1. copper (Cu) [Fm3̄m], substitutional Al-Mn pair (both on Cu sites), 3.56 Å pair in a 108-site cell, parent sites 3.57 Å apart, 4 host atoms common to both first shells: RPBE on rescaled r²SCAN geometries (remark: the same calculation in r2SCAN missed its lab check on indium's pairs in Cu and Ag) binding energy (positive for attraction) 0.021 eV